Calculated properties

- YInSe2 (yttrium indium selenide) (space group R-3m, rhombohedral): r²SCAN+rVV10 E(VB) − E(VB−1) 1.61 eV
- Y(CN2)F (space group P21/m): r2SCAN E(VB) − E(VB−1) 0.04 eV
- Sr2NF (strontium nitride fluoride) (space group R-3m, rhombohedral): r2SCAN E(VB) − E(VB−1) 0.01 eV
- C6H3KN2O4 (space group Cc, monoclinic): r²SCAN+rVV10 E(VB) − E(VB−1) 0.00 eV
- TlAlS2 (thallium aluminum sulfide) (space group C2/c, monoclinic): r²SCAN+rVV10 E(VB) − E(VB−1) 0.41 eV
- CsSnSbF6 (space group P3, trigonal): r2SCAN E(VB) − E(VB−1) 1.06 eV
- DyAg(C2O4)(SO4)·H2O (space group C2/m, monoclinic): r²SCAN+rVV10 E(VB) − E(VB−1) 0.02 eV
- Na3GaAs2 (sodium gallium arsenide) (space group Ibam, orthorhombic): r²SCAN+rVV10 E(VB) − E(VB−1) 0.00 eV
- Cs2NaAlBi2 (space group Ibam): r²SCAN+rVV10 E(VB) − E(VB−1) 0.00 eV
- Cs2TiNb6O18 (cesium titanium niobium oxide) (space group P-3m1, trigonal): r2SCAN E(VB) − E(VB−1) 0.00 eV
- C4H6O3S2 (space group P2_1/c, monoclinic): r²SCAN+rVV10 E(VB) − E(VB−1) 0.00 eV
- Rb2NiF6 (rubidium hexafluoronickelate(IV)) (space group Fm-3m, cubic): r²SCAN+U E(VB) − E(VB−1) 0.00 eV
- SrTe (space group P63/mmc): r²SCAN+rVV10 E(VB) − E(VB−1) 0.00 eV
- Cs2RbAs (cesium rubidium arsenide) (space group P6_3/mmc, hexagonal): r²SCAN+rVV10 E(VB) − E(VB−1) 0.10 eV
- monoclinic erbium pentaphosphate: r2SCAN E(VB) − E(VB−1) 0.00 eV
- Li4HgSb2 (lithium mercury antimonide) (space group R-3m, rhombohedral): r²SCAN+rVV10 E(VB) − E(VB−1) 0.00 eV
- K4CdAsP (space group R3m, rhombohedral): r²SCAN+rVV10 E(VB) − E(VB−1) 0.00 eV
- SrBiCuS3 (strontium bismuth copper sulfide) (space group P2_1/m, monoclinic): r2SCAN E(VB) − E(VB−1) 0.13 eV
- C10H8O2 (space group P2_1, monoclinic): r²SCAN+rVV10 E(VB) − E(VB−1) 0.00 eV
- Rb2Au2P2S6 (space group C2/m, monoclinic): r²SCAN+rVV10 E(VB) − E(VB−1) 0.16 eV
- C28H24N2O4S2 (space group P-1, triclinic): r²SCAN+rVV10 E(VB) − E(VB−1) 0.50 eV
- CdScInCl6 (cadmium scandium indium chloride) (space group P312, trigonal): r²SCAN+rVV10 E(VB) − E(VB−1) 1.57 eV
- Cs2HgSn3S8 (cesium mercury tin sulfide) (space group P2_12_12_1, orthorhombic): r²SCAN+rVV10 E(VB) − E(VB−1) 0.00 eV
- Sr2ScNbO6 (strontium scandium niobium oxide) (space group C2/m, monoclinic): r2SCAN E(VB) − E(VB−1) 0.08 eV